Formula & Symmetry & Case & Method & Remark & Result & expt. \\
\hline
HgZn3S4 & R3m & neutral Hg-on-Zn antisite (site 2 of 6), 48-atom cell, from the pure elements & PET-OMat-S (machine-learned potential) & - & defect formation enthalpy ΔH$_{f}$ 1.4 eV & - \\
Pt$_{2}$Pd$_{9}$Cu & P4/mmm & Cu$_{Pt}$ (q = 0) defect, supercell of 48 atoms & r2SCAN & - & average outward displacement of the defect's nearest neighbors -0.029 Å; maximum host-atom displacement Δr$_{max}$ 0.035 Å & - \\
MgAg$_{2}$GeS$_{4}$ & I-4 & - & vdW-DF3-opt2 & - & electron effective mass m* 0.18 mₑ & - \\
cinnabar (mercury(II) sulfide) & P3$_{2}$21 & Re$_{Hg}$ defect, sublattice concentration 1/12 & DSH & doubtful: the run may have ended in a false, metastable or unconverged electronic or spin state & calculated widest band gap in the vicinity of the Fermi level 0.246 eV; calculated highest occupied to lowest unoccupied eigenvalue gap 0.000 eV & undoped HgS (P3121): band gap = 2.0 eV (red form) \\
Sc10Sb3Te3 & P-62m & Lu substituting for Sc (next to 3 Sb, 2 Sc and 3 Te), 1 in 20 & mBEEF & - & D(E) averaged from about 0.4 eV below to about 0.4 eV above E$_{F}$ 0.747 states/eV per atom & - \\
RhCo$_{2}$Ni$_{2}$Al$_{5}$ & P4/mmm & (110) surface plane, 4.0 Å slab & r2SCAN & doubtful & net magnetization 0.3 μ_B/atom & - \\
Fe$_{2}$CoNi$_{3}$ & P-3m1 & (10-10) surface plane, 4.3 Å slab & r2SCAN+SOC & doubtful: it includes the strain energy of another functional's geometry & surface energy σ 2.4 J/m^2 & - \\
Ca$_{2}$Pd$_{2}$In$_{3}$ & C2/m & (110) surface plane, 8.0 Å slab & r2SCAN & - & surface energy σ 1.0 J/m^2 & - \\
ScNiAl2 & - & (001) film, about 13 Å thick, with Zn for the outermost Al & r2SCAN & - & workfunction 4.2 eV & - \\
NiIn$_{3}$ & P4$_{2}$/mnm & - & PBEsol & - & enthalpy of formation -0.1 eV atom⁻¹ & - \\
indium monoantimonide & P3m1 & As$_{In}$ defect, sublattice concentration 1/18 & MACE-MPA-0+D3(BJ) (machine-learned potential) & - & energy of substitution 1.0 eV & - \\
In2Ga2PSb3 & R-3m & (11-20) surface, 7.9 Å film & PET-OMAD-S (machine-learned potential) & - & surface energy σ 0.4 J/m^2 & - \\
Ga$_{2}$Ge$_{2}$O$_{7}$ & P2$_{1}$/c & (010) surface plane, 14.6 Å slab & HSE06 & - & electron affinity (EA) 5.0 eV & - \\
AlGa$_{3}$Se$_{4}$TeS & Pm & - & r2SCAN & - & electron effective mass m* 0.41 mₑ & - \\
Rb3KThSe4 & P1 & - & HSE06 & - & enthalpy of formation -1.5 eV atom⁻¹ & - \\
BaAgSbSe3 & P21/m & (010) surface, 10.6 Å film & HISS+SOC & - & calculated E$_{g}$ 1.6 eV & - \\